First-principles data

O interstitial near the interfaces of a HfO2/SiO2/Si(110) gate stack, 2.3 Å into the amorphous HfO2 from interface 3, the second interface of SiO2 with HfO2, bonded to 3 Hf + 1 O at charge 0, bonded to 2 Hf at charge -2 / HSE06 hybrid DFT (remark: one site in one model; shallow levels aren't counted) / most stable charge state over the full Si bandgap: -2 e
Si dangling bond (backed by three Si) with added SH near the interface of nitrided SiO2 on Si(001), Si side of interface 1, d = 1.4 Å / HISS (remark: one site in one model; shallow levels aren't counted; a lower structure may be missing; its depth differs with its charge) / most stable charge state over the full Si bandgap: 0.00 e
O interstitial near the interfaces of a Hf0.5Zr0.5O2/SiO2/Si(001) gate stack, 0.6 Å into the Si from interface 1, the upper (001) face of Si against SiO2, bonded to 2 Si at charge 0, bonded to 2 Si at charge -2 / r2SCAN meta-GGA (remark: one site in one model; shallow levels aren't counted; the defect moves or rebonds away from this site) / most stable charge state over the full Si bandgap: 0.00 e
interstitial H near the HfO2/Si(001) interface, 0.2 Å into the Si from interface 1, the upper (001) face of Si against HfO2, bonded to 1 O at charge +1, bonded to 2 Hf at charge -1 / HISS (remark: one site in one model; shallow levels aren't counted; its depth differs with its charge) / most stable charge state over the full Si bandgap: 1 e
Sb substituting for the Si atom at a dangling-bond site (three Si back bonds) near the Al2O3/Si(001) interface, in the silicon, 0.9 Å away from interface 1 with Al2O3, top (001) face / HSE06 hybrid DFT (remark: one site in one model; shallow levels aren't counted) / most stable charge state over the full Si bandgap: 0.00 e